## Ni2Zn3Sn2 in P63/mmc, neutral Zn vacancy (9-fold site), 42-atom cell
DFT-PBEsol results
density of states within about 0.4 eV of the Fermi level: 0.331 states/eV per atom